DFT results

* polar orthorhombic (Pca21) HfO2 with Sr on 6.25% of the cation sites and compensating vacancies on 3.12% of the O sites, clamped to the polar phase's (111) plane at +2% biaxial strain, in its own lowest orientation, one quasi-random Hf30Sr2O62 cell: LDA (remark: not checked against measurements; the best-oriented polar phase is strongly distorted) shortest edge length of the pseudo-cubic unit cell 5.025 Å, intermediate pseudocubic lattice parameter 5.090 Å, longest edge of the pseudocubic cell 5.196 Å
* silicon, nitrogen-sulfur pair (N_Si–S_Si), charge 0, spin 1/2, about C3v symmetry, nucleus: N with 3 Si at 1.83 Å, part of the defect, 4.48 Å from the atom with the most spin: DD-PBE0 on HSE06 geometries (remark: the cell is far too small for this state; sensitive to the k-mesh) isotropic ¹⁴N hfcc 22.7 MHz, ¹⁴N dipolar HFCC A_dip (A∥ = A_iso + 2A_dip) 0.39 MHz, CQ(¹⁴N) -3.30 MHz, spin-up minus spin-down electron count in the atom's Voronoi cell 0.016 electrons
* monoclinic ZrO2 (P21/c), Y on Zr's site, net spin 1 μB at charge 0 and 0 μB at charge -1: HISS (remark: the same atoms are lower as another defect; such values missed their lab check) effective vibrational quantum ħΩ at charge 0 along the generalized coordinate Q between charge states 0 and -1 34 meV, ΔE_rel at q = -1, initial geometry q = 0 1.47 eV, Huang–Rhys factor S for relaxation in charge state -1 from the geometry of charge state 0 36, effective vibrational quantum ħΩ at charge -1 along the generalized coordinate Q between charge states 0 and -1 37 meV, full width at half maximum of the emission band at 0 K for electron capture at charge 0 0.59 eV
* tetragonal SrTiO3 (I4/mcm), Os on Ti's site, charge +2, spin 1, about C1 symmetry, nucleus: Os with 6 O at 1.87 to 1.96 Å, part of the defect and with the most spin: HSE06 (remark: transition-metal guests' couplings missed their lab check; some of the distortion may be the host's own; the orbital term is left out, and may be large; the isotropic part lacks core polarization; in a test radical the isotropic part was over 25% off the all-electron value) dipolar hyperfine coupling constant T of ¹⁸⁹Os (A∥ = A_iso + 2T) 38.0 MHz